Simulation summary

r²SCAN+rVV10 predicts that a surface Zr atom (bonded to 6 O, and to O of the adsorbate; 1.2 Å below the adsorbate-free surface's top heavy atom) beside reacted SiMe3(OH) (split into C3H9OSi (on Zr) and H (on O)) on bare monoclinic ZrO2(-111) (coverage 0.75 per nm²) (remark: other products may be lower) has a minimum bond distance r_min(Zr–O) of 2.13 Å, a maximum Zr–O bond length of 2.35 Å and a distance from surface Zr to the bonded O atom of the adsorbate of 2.00 Å.